First-principles data

crystal, symmetry, case, theory, "closest lanthanum–arsenic distance, charge state +1 [Å]", "La displacement from the ideal lattice site, charge state +1 [Å]", "closest lanthanum–arsenic distance, charge state 0 [Å]", "La displacement from the ideal lattice site, charge state 0 [Å]"
ordered In0.25Al0.75As, #215, "La at the In position (La_{In}), alloy with an ordered atomic arrangement", DD-RSH-CAM, 2.85, 0.41, 2.84, 0.06